| Compound | Space group | Theory | Remark | Result |
|---|---|---|---|---|
| Pb2InNbO6 | R3 | HSE06 | - | magnetization M 0.00 Bohr magnetons per atom |
| Ge₂SeS | Pmc2₁ | a calculation of effective masses (r²SCAN on HSE06's structure, without spin-orbit coupling) | - | average hole effective mass 1.06 mₑ; electron effective mass for density of states calculations 0.63 mₑ; effective electron mass mn* in the direction of lowest mass 0.12 mₑ; heaviest principal electron mass 1.29 mₑ; energy separation to the next conduction band at the CBM 1.26 eV; DOS effective mass md* for holes 1.52 mₑ |
| AgBe₃ScS₅ | R3m | r²SCAN | - | mass density 3.36 g cm⁻³; formation energy with respect to competing phases 34 meV/atom; energy of cohesion 4.58 eV per atom |
| LuGeF₇ | P2₁/c | r²SCAN | - | high-frequency relative permittivity 2.23; min ω_opt(Γ) 75 1/cm; ω_max(Γ) with LO–TO splitting 692 1/cm |
| Li2CuP2 | Immm | r²SCAN | - | mass density 3.16 g cm⁻³; energy of cohesion 3.24 eV per atom; DOS(EF) 0.253 per eV per atom |
| Cd₂(HCO₂)₃(OH) | P1 | r²SCAN | - | volume 11.7 Å³ per atom |
| Ag₃Ta₃O₆(BO₃)₂ | P6̄2m | r²SCAN | - | magnetization M 0.00 Bohr magnetons per atom |
| Ba₃Pb₆As₄S₁₅ | R3m | r²SCAN, of the electrons alone, at long wavelengths | - | birefringence δ 0.027; real part of the refractive index 2.762 |
| Nd₃HfAs₅ | P6₃/mcm | r²SCAN+rVV10 | - | formation energy per atom -1.39 eV per atom |
| NiTa₂Te₅ | Cmcm | r²SCAN+rVV10 | - | mass density 8.18 g cm⁻³; formation energy with respect to competing phases -2 meV/atom; energy of cohesion 4.67 eV per atom; DOS(EF) 0.22 per eV per atom |
| TlNdTe₂ | R3̄m | r²SCAN+rVV10 | without LO-TO splitting | ω_max(Γ) 141 1/cm |
| LaSbSiO6 | P312 | r²SCAN | - | high-frequency relative permittivity 3.58; min ω_opt(Γ) 122 1/cm; ω_max(Γ) with LO–TO splitting 803 1/cm; average frequency of the IR-active modes 165 1/cm |
| VBeAl2 | I4/mmm | r²SCAN | - | highest magnetic moment on any atom 0.92 μ_B; net magnetization 0.21 T; abs(P(EF)) 77 %; ferromagnetic stabilization energy relative to the lowest competing magnetic order 24.7 meV per magnetic atom |
| Bi₄HgS₂I₂ | C2/m | r²SCAN+D4, averaged at 300 K | - | average hole effective mass 0.70 mₑ |
| K₂PdH₈F₁₂ | P1̄ | r²SCAN+rVV10 | - | volume 11.9 Å³ per atom |
| BaGa₂Te₄ | I422 | HSE06 | - | calculated energy gap 1.13 eV |